DFT results

Within rev-vdW-DF2//r²SCAN+rVV10, the reaction PH2(tBu) → PH(tBu)* + H* (opening one of the surface's Si-O bonds; PH2(tBu) = (tert-butyl)phosphine) on dehydrated amorphous SiO$_2$ with 1.4 free OH groups per nm² and strained, exposed Si atoms (supercell area of 1.45 nm²) (remark: r2SCAN+rVV10 missed its lab check on barriers; one patch of a glass that a learned potential made; the slab has a lower form) is found to have an activation barrier (from the adsorbed state) of 1.36 eV and a transition-state energy (relative to the separated reactants) of 0.18 eV.

Within rev-vdW-DF2//r²SCAN+rVV10, the reaction Si-H* + GaMe3 → Si-GaMe2* + CH4 (ligand exchange on a hydrogen-ended surface) on H-terminated Si(111) (one H per surface Si atom) (simulation cell of area 1.15 nm²) (remark: not checked against measurements) is found to have an activation barrier (from the adsorbed state) of 1.09 eV, a transition-state energy (relative to the separated reactants) of 0.69 eV, a reverse barrier (from the adsorbed products) of 1.74 eV and an overall barrier (largest rise from any state to a later one, desorption included) of 1.09 eV.